| compound | system | functional | remark | energy to release F to an interstitial site 7.0 Å into amorphous InGaZnO$_4$, Fermi level at the VBM of amorphous InGaZnO$_4$ [eV] |
|---|---|---|---|---|
| N_O with an additional F near the a-SiO$_2$/a-InGaZnO$_4$ interface, model 2 | 6.4 Å into the amorphous InGaZnO4 from interface 1 | HSE06 hybrid DFT | one site in one model; includes a wider rearrangement of the stack; an unsure charge correction; a nearby site is lower; a lower state of another sort isn't counted; not checked against measurements | -1.43 |